InSnBi in R3m | r²SCAN+rVV10 | B0: 51 GPa
TaCuSi in P-62m | r2SCAN meta-GGA | B0: 204 GPa
KNaAl2Te4 in P4/mcc | r2SCAN meta-GGA | B0: 22 GPa
Pb3Sn in P63/m | r²SCAN+rVV10 | B0: 47 GPa